amorphous mixed oxide of indium, gallium and zinc in the atomic proportions 5:1:6, O atom (bonded to 1 In, 1 Ga and 1 Zn; 3.69 Å from the defect) at interstitial H (charge -1; as H on metal; nearest metals Zn at 1.6 Å, Zn at 1.7 Å, In at 3.1 Å, In at 3.4 Å and Zn at 3.4 Å)
functional: HSE06 on r2SCAN geometries
remark: such values missed their lab check; a learned potential made the glass; usually not the lowest form at this charge; includes a lasting rearrangement of the glass
¹⁷O QCC (C_Q): 4.52 MHz

surface reaction SiH3CH3* → SiH2CH3* + H* over PtSi(011), Si-terminated, axes b < a < c, with a preadsorbed Pt density of 17.7 per nm², A = 1.58 nm²
functional: harmonic transition-state theory on rev-vdW-DF2
remark: this method missed its lab check on clean surfaces' barriers; an adsorbed state may be short-lived; it may split as it lands; no saddle was found on the path
log₁₀ of the forward rate constant kf (s⁻¹) at 200 °C: 13.0
log₁₀ of the forward rate constant kf (s⁻¹) at 300 °C: 13.1
log₁₀ of the forward rate constant kf (s⁻¹) at 400 °C: 13.1

loss of one Cl atom from adsorbed RhCl3 to the Rh(111) surface, leaving RhCl2* and Cl*, at a boron precoverage of 23.8 atoms per nm², A = 1.01 nm²
functional: harmonic transition-state theory on optB88-vdW//rev-vdW-DF2
remark: the same calculation in rev-vdW-DF2 missed its lab check on clean surfaces' barriers; the surface itself rearranges; the layer rearranges into a lower form than its reference; an adsorbed state may be short-lived; it may split as it lands; the layer has a lower arrangement that the search missed; the saddle has no imaginary mode on a rigid slab; counts from the reactant's rearranged layer; the saddle is mainly another motion than the bond's breaking; may be too fast, as any rise to the separated fragments isn't counted
log₁₀ of the forward rate constant kf (s⁻¹) at 200 °C: 12.2
log₁₀ of the forward rate constant kf (s⁻¹) at 300 °C: 12.3
log₁₀ of the forward rate constant kf (s⁻¹) at 400 °C: 12.3

wurtzite GaN alloyed with Lu at 33.3% of the cation sites, (0001) film, +3% biaxial strain, one Ga32Lu16N48 SQS, lowest-barrier unconstrained switching path found, 48 f.u.
functional: r2SCAN
remark: not checked against measurements
transition-state energy for polarization switching, relative to the initial polar state: 59.4 meV per formula unit

α-Ga2O3 (R-3c) doped with Ce on 3.12% of the Ga sites (1.3×10²¹ cm⁻³), periodic array of neutral dopants, at the undoped r2SCAN lattice, site symmetry 3
functional: r2SCAN
remark: not checked against measurements
average first-shell distance around cerium: 2.313 Å
shortest bond length around Ce: 2.164 Å
maximum nearest-neighbor (NN) distance d_max of Ce: 2.463 Å
shift of Ce away from its nominal lattice site: 0.44 Å
mag. moment/dopant: 0.91 μ_B
average distance from the original host atom to its nearest neighbors before substitution: 1.999 Å

bare β-Ga2O3(010), N atom (in C6H18HfN3; bonded to 2 C and Hf) of the adsorbed product of the step Hf(NMe2)4 → Hf(NMe2)3* + NMe2*, coverage 0.73 per nm²
functional: r2SCAN ΔSCF on r2SCAN+rVV10 geometries
remark: its lab check passed, but had no case like this; the surface is metastable, as it has a lower form; the product may have lower forms
N 1s BE (vs. E_vac of the adsorbate-free surface, one-point calibration to experiment): 403.89 eV

Ta adatom on Ru(10-10)
functional: transition-state theory on PBEsol
remark: the same calculation in r2SCAN+rVV10 missed its lab check on barriers; the prefactor is assumed, and may be tenfold off
surface exchange rate per path for the adatom at 25 °C: 7.9e-20 s⁻¹
surface exchange rate per path for the adatom at 100 °C: 1.9e-13 s⁻¹
surface exchange rate per path for the adatom at 250 °C: 3.4e-06 s⁻¹
surface exchange rate per path for the adatom at 400 °C: 0.036 s⁻¹

InP [F-43m], ordered alloy with Al substituting for 1 of 8 In atoms, cell formula In7AlP8, SG F-43m, charge 0, shear plane (111), shear direction [11-2], other σij = 0
functional: r2SCAN
true shear stress τ at γ = 42%: 4.97 GPa
true shear stress τ at γ = 45.5%: 4.82 GPa

CuAu-ordered GaAlAs2 [P-4m2], Fe_Al defect, alloy with ordered site occupancies
functional: DD-RSH-CAM
nearest-neighbour distance dNN of Fe (neighbour: As), charge 0: 2.47 Å
distance of the Fe atom from the lattice site, charge 0: 0.01 Å
nearest-neighbour distance dNN of Fe (neighbour: As), charge -1: 2.50 Å
distance of the Fe atom from the lattice site, charge -1: 0.01 Å

α-cristobalite SiO2(101) with 4.9 single silanols per nm², gain peak (mostly the antisymmetric deformation of CH3 bonded to Si; the lower in wavenumber of 2 such) in the infrared difference spectrum (after less before, reacting groups only, field normal to the surface, 20 cm-1 line width) of the step O-H* + SiMe3(NMe2) → O-SiMe3* + HNMe2, 1.6 nm² cell
functional: r2SCAN+rVV10
remark: such values missed their lab check in r2SCAN+rVV10; the product may have lower forms
harmonic vibrational frequency: 1445 cm-1

MoO2(NH2)Cl + NH3 → MoO2(NH2)2 + HCl (gas-phase protonolysis)
functional: r2SCAN-D4//ωB97X-D3(BJ)
remark: the same calculation in ωB97M-V missed its lab check on activation energies; the saddle lies below the separated products
Δ‡H at 298 K (singlet PES, referenced to separated reactants): 44.5 kJ/mol

Si [Fd-3m], (111) cleavage with P replacing Si atoms at the fracture plane, Γ_P = 7.8 nm⁻² (1 per primitive 2D cell), cell charge q = 0, cleaved between atomic planes spaced by 2.36 Å
functional: r2SCAN
max. atomic magnetic moment (rigid opening displacement δ = 0.65 Å): 0.11 μ_B
max. atomic magnetic moment (rigid opening displacement δ = 0.9 Å): 0.16 μ_B
max. atomic magnetic moment (rigid opening displacement δ = 1.4 Å): 0.23 μ_B
max. atomic magnetic moment (rigid opening displacement δ = 2.2 Å): 0.26 μ_B
max. atomic magnetic moment (rigid cleavage, fully separated): 0.26 μ_B

Ti2AlN [P6_3/mmc], B_i defect, lowest-energy site, B coordinated by 3 Al and 6 Ti, B from B2H6 with H2 as by-product
functional: r2SCAN
remark: not checked against measurements
E_sol (no ZPE): 0.93 eV
ZPE-corrected solution energy: 0.57 eV

wurtzite InN, Mg_In defect, in the q = -1 charge state
functional: HSE06 (partly with r2SCAN force constants) + T-matrix
remark: not checked against measurements; the defect's scattering is probably a little low; a charged defect's resonance can depend on the cell's size
lowest-lying phonon scattering resonance frequency, phase-shift derived, sharp or broad: 5.1 THz

bare β-Si3N4(10-10), O atom (in C2H3O2; bonded to C, and to Si of the surface; one of 2 alike) of reacted acetic acid (split into C2H3O2 (on Si) and H (on N)), coverage 0.76 per nm²
functional: r2SCAN ΔSCF on r2SCAN+rVV10 geometries
remark: its lab check passed, but had no case like this; other products may be lower; less sure, as electrons probably drifted into a level that the hole pulls down
O 1s BE (vs. E_vac of the adsorbate-free surface, one-point calibration to experiment): 540.36 eV

chlorinated α-Al2O3(0001) with 5.1 terminal Cl and 5.1 bridging OH per nm², reaction O-H* + WF6 → O-WF5* + HF (first ligand exchange), simulation cell of area 1.37 nm²
functional: r2SCAN+rVV10
remark: not checked against measurements; other bonds change too
E(separated products) − E(separated reactants): 2.00 eV
ΔE (separated reactants → adsorbed products, before desorption): 1.51 eV
energy cost of releasing the product molecule from the surface into the gas phase: 0.49 eV

gas-phase dissociation AlCl2(hmds) → AlCl(hmds) + Cl, hmds: bis(trimethylsilyl)amido
functional: B2GP-PLYP-D3(BJ)//ωB97X-D3(BJ)
remark: not checked against measurements
D_0: 5.11 eV

Si-terminated CoSi2(111)/Ta-terminated TaN(0001) (WC type) coincidence interface with W on the Co site, areal solute density 1/0.86 nm⁻², commensurate 7:12 surface cells, θ = 10.9°, ε(TaN) = -2.2%, -2.2%
functional: RPBE
remark: not checked against measurements; an idealized interface, with no sites tried inside the TaN
segregation energy from its most stable form, off the lattice sites beside an empty Co site, in bulk CoSi2 (negative if bound) (most stable site): -1.78 eV

a-In-Zn-O (cation ratio In:Zn = 1:2), O atom (bonded to 1 In and 3 Zn; 2.90 Å from the defect) at interstitial H (charge +1; as a hydroxyl; nearest metals Zn at 2.5 Å, Zn at 2.6 Å, Zn at 2.6 Å, Zn at 2.7 Å and Zn at 2.9 Å)
functional: r2SCAN
remark: not checked against measurements; a learned potential made the glass; without the cell's charged background, about 0.2 eV higher per unit of positive charge; with the core hole its sign may differ
O 1s binding energy shift in the initial-state approximation, relative to the O mean in the pristine film: -0.05 eV
O 1s binding energy shift without final-state effects, relative to the same atom in the absence of the defect: 0.06 eV

a-Ga-Zn-O (cation ratio Ga:Zn = 1:1), Zn atom (bonded to 3 O; to 4 O without the defect; 2.33 Å from the defect) at an O vacancy holding one H (charge -1; as H on metal; the missing O was bonded to 1 Ga and 2 Zn; nearest metals Ga at 1.7 Å, Zn at 2.0 Å, Zn at 2.3 Å, Zn at 2.8 Å and Ga at 3.6 Å)
functional: r2SCAN
remark: not checked against measurements; a learned potential made the glass; it may ionize in a larger cell; metals trap two of the electrons; without the cell's charged background, about 0.2 eV higher per unit of positive charge; with the core hole its sign may differ
Zn 1s binding energy shift in the initial-state approximation, relative to the Zn mean in the pristine film: 0.94 eV
Zn 1s binding energy shift without final-state effects, relative to the same atom in the absence of the defect: 1.50 eV

1T-HfS2 [P-3m1], Rh on Hf's site
functional: r2SCAN+rVV10
nearest-neighbour distance dNN of Rh (neighbour: S), charge -1: 2.45 Å
distance of the Rh atom from the lattice site, charge -1: 0.00 Å

the reaction CH3CH2CHC* → CH3CHCHC* + H* on Pt(111)
functional: rev-vdW-DF2
remark: not checked against measurements
reaction energy with each species adsorbed separately: 0.07 eV

the reaction Al(N(CH3)2)(dmap)* → Al(dmap)* + N(CH3)2* on Al-terminated NiAl(100), dmap: 1-dimethylamino-2-propoxide
functional: harmonic transition-state theory on optB88-vdW//rev-vdW-DF2
remark: the same calculation in rev-vdW-DF2 missed its lab check on barriers
log₁₀ of the forward rate constant kf (s⁻¹) at 200 °C: 6.4
log₁₀ of the forward rate constant kf (s⁻¹) at 300 °C: 7.7
log₁₀ of the forward rate constant kf (s⁻¹) at 400 °C: 8.6
log10 of the reverse rate constant in s⁻¹ at 300 °C, per site at unit coverages: 6.1

the reaction cyclo[CH(SiI3)CHCHCHCH]* → (Cp)* + SiI3* on Mo/Si-terminated tetragonal MoSi2(110)
functional: optB88-vdW//rev-vdW-DF2
remark: not checked against measurements
reaction energy with each species adsorbed separately: -0.73 eV

TiB2 [P6/mmm], dissolved Pt, rich limits set by the pure elements or spontaneous vacancies, ignoring other compounds
functional: PBEsol on r2SCAN geometries
remark: not checked against measurements; may not be converged with the cell's size; this route is in doubt
Q_int (equilibrium, Ti-rich, from the most stable site): 8.02 eV
Q_int (equilibrium, B-rich, from the most stable site): 9.50 eV

wurtzite GaN, (Cd_Ga + Ga_i) complex, charge 0, atom: N with 3 Ga at 1.90 Å and 1 Cd at 2.12 Å, 2.1 Å from the defect
functional: HSE06 ΔSCF on r2SCAN geometries
remark: such values missed their lab check
EB(N 1s) − EB(N 1s, perfect crystal): -0.52 eV

saddle point (TS) located for the gas-phase silylation Ti(N(CH3)2)4 + SiH2Cl2 → Ti(N(CH3)2)3(SiHCl2) + HN(CH3)2, reaction step 1 of 2 on the singlet potential energy surface
functional: ωB97X-D3(BJ)
modulus of the imaginary frequency ω‡: 1183 cm-1
Σq_Hirshfeld (atoms of reactant 1): 0.32 e

C on O's site with added F near the interface of amorphous HfO2 on amorphous InGaZnO4, 6.1 Å into the amorphous InGaZnO4 from interface 1
functional: TASK
remark: one site in one model; one charge is only metastable; includes a wider rearrangement of the stack; an unsure charge correction; the same calculation in HSE06 missed its lab check
+5/+4 CTL referenced to the VBM of amorphous InGaZnO4: 6.04 eV
+5/+3 CTL referenced to the VBM of amorphous InGaZnO4: 3.13 eV

4H-SiC, Si_i defect, 4H polytype, charge +1, spin 1/2, about C1 symmetry, nucleus: Si with 4 C at 1.82 to 2.02 Å and 1 Si at 2.36 Å, with the most spin
functional: HSE06
remark: this charge is never the stable one; probably depends on the cell's size; sensitive to the k-mesh
net spin within the atom's Voronoi cell: 0.068 electrons
Ns↑ − Ns↓ in the atom's PAW sphere: 0.003 electrons
p-projected spin magnetization within the atom's PAW sphere: 0.018 electrons
Nd↑ − Nd↓ in the atom's PAW sphere: 0.006 electrons

zinc-blende GaP, (Si_Ga + V_Ga) complex, charge 0, Cs symmetry, local vibrational mode: the 3rd highest of 4
functional: r2SCAN
remark: the ground state's spin is unsure; a nearby empty level may soften the modes too much
isotopic shift Δν in the harmonic approximation (³⁰Si relative to ²⁸Si at the Si atom of the defect): -7.5 cm-1

the reaction Al(CH3CH(CH2)CH3)2(Me-amd)* → Al(CH3CH(CH2)CH3)(Me-amd)* + CH3CH(CH2)CH3* on Al-terminated Ni2Al3(10-11), Me-amd: N,N'-dimethylacetamidinate
functional: r2SCAN+rVV10//rev-vdW-DF2
remark: the same calculation in rev-vdW-DF2 missed its lab check; the barrier may be too low, as DFT didn't follow the whole path
forward activation barrier from the adsorbed reactant: 0.41 eV
transition-state energy relative to the gas-phase reactant: -2.08 eV

Si2N2O [Cmc21], Ni on Si's site, charge -2, spin 1, about C1 symmetry, nucleus: Ni with 1 O at 1.88 Å and 3 N at 1.93 to 1.96 Å, part of the defect and with the most spin
functional: PBEsol on HSE06 geometries
net spin within the atom's Voronoi cell: 1.524 electrons